First-principles data

AgCdBeAlS4 [I-4] by r2SCAN+rVV10 → enthalpy of formation -0.94 eV per atom
NaLiZn4Ta4F30 [P2/c] by r2SCAN → enthalpy of formation -3.19 eV per atom
orthorhombic ScPtGa2 [Cmcm] by r2SCAN → enthalpy of formation -0.95 eV per atom
orthorhombic ZrTaN3 [Cmcm] by PBEsol → enthalpy of formation -1.43 eV per atom
trigonal Ti14Nb5O4N17 [P3m1] by r2SCAN → enthalpy of formation -1.93 eV per atom
orthorhombic Hf16Ti7IrO47F [Amm2] by r2SCANh → enthalpy of formation -3.54 eV per atom
rhombohedral PbSnP4N8 [R3m] by r2SCAN+rVV10 → enthalpy of formation -0.51 eV per atom
orthorhombic WRe2Co [Cmcm] by r2SCAN → enthalpy of formation 0.12 eV per atom